DFT results

Task: estimate the r2SCAN result for YCo2Pb in Pmma.
Answer: V/N 19.4 A^3/atom